First-principles data

Task: estimate the DFT-LDA result for Sc3AlN4 (P-43m, #215) (remark: doubtful: it includes the strain energy of another functional's geometry).
Answer: mixing energy relative to AlN and ScN in the F-43m structure 72.78 meV per atom